Calculated properties

DFT-PBEsol gives GaInS3 (space group Cc, No. 9) (remark: doubtful: the cell and its end members may not have kept one structure) an enthalpy of mixing ΔH_mix from the Cc end members Ga2S3 and In2S3 of 15.19 meV/atom.